DFT (LDA) gives zinc blende Zn₀.₆₇Mg₀.₃₃O doped with Sc on 8.33% of cation sites, charge-compensated by cation vacancies on 4.17% of cation sites (zero external stress, random alloy modelled by one Zn₂₆Mg₁₆Sc₄O₄₈ SQS) (remark: not checked against measurements) an a-axis lattice parameter of 4.526 Å. r2SCAN+rVV10 gives the band of the bend of OH bonded to Si (mixed with the Si-O stretch of OH bonded to Si; motion of the slab's own bonds; the higher in wavenumber of 2 such; 2 modes per cell) at the reacting site before the step O-SiMe3* + ZrCl4 → O-ZrCl3* + SiMe3Cl (earlier: SiMe3(NMe2) binds at O-H and loses NMe2 as HNMe2) on α-cristobalite SiO2(101) with 4.9 single silanols per nm² (1.6 nm² cell) (remark: not checked against measurements) an IR intensity per cell with the field normal to the surface of 0.5 km/mol. harmonic transition-state theory on r2SCAN+rVV10//rev-vdW-DF2 gives the reaction Ir(MeCp)(cod)* → Ir(cyclo[CCH2CH2CHCHCH2CH2CH])(MeCp)* + H* on Ir(111) precovered with 7.4 O per nm² (1.61 nm² cell, cod: 1,5-cyclooctadiene) (remark: the same calculation in rev-vdW-DF2 missed its lab check on clean surfaces' barriers; any barrier to entering the layer is left out; may be too fast, as any rise to the separated fragments isn't counted) a common logarithm of the reaction probability per surface collision from the gas phase at 300 °C, layer blocking not included of -0.6. PBEsol on HSE06 geometries predicts that the Li–W complex (Li_Zn–W_In) in IGZO (No. 10) (Ga and Zn ordered in rows, charge +1, spin 1/2, on the In site with 6 O at a mean 2.19 Å, about C1 symmetry, nucleus: Ga with 5 O at 1.84 to 2.11 Å, 3.6 Å from the atom with the most spin) (remark: sensitive to the k-mesh) has a CQ(⁶⁹Ga) of 22.6 MHz and a N↑ − N↓ in the atom's Voronoi cell of 0.002 electrons. PBEsol at r2SCAN's lattice predicts that the C–Si complex (C_N–Si_Al) in w-aluminum nitride (charge state 0, Cs symmetry) has a Si–C bond length at the defect of 1.784 Å. LAK on r2SCAN geometries predicts that a Ga atom (bonded to 4 O; 3.50 Å from the defect) at interstitial H (charge -1; as H on metal; nearest metals Ga at 1.5 Å, Ga at 2.5 Å, Ga at 2.8 Å, Ga at 3.2 Å and Ga at 3.4 Å) in amorphous Ga₂O₃ (remark: such values missed their lab check; a learned potential made the glass; usually not the lowest form at this charge) has a gallium-71 quadrupolar coupling C_Q of 12.6 MHz. RPBE predicts that diffusion of the pair of substitutional Al and a vacancy on Ta sites along the (11-22) twin boundary in WC-type TaN (remark: not checked against measurements; not relaxed in its magnetic state) has a segregation energy relative to the same defect in bulk TaN (negative = favourable) of -2.70 eV. ωB97X-D3(BJ) gives the reactant complex (RC) for the ligand-exchange reaction WH₂Cl₄ + BH₃ → WH₃Cl₃ + BH₂Cl in the gas phase (multiplicity: singlet) a r(W–Cl) of the scissile bond of 2.24 Å, a Mayer bond order (MBO) of the W–Cl bond cleaved during the reaction of 1.28, a r(B–H) of the scissile bond of 1.30 Å, a Mayer bond order (MBO) of the B–H bond cleaved during the reaction of 0.52, a W-H internuclear distance for the bond formed in going from reactants to products of 1.90 Å and a Mayer bond order of the new W–H bond made by the reaction of 0.39.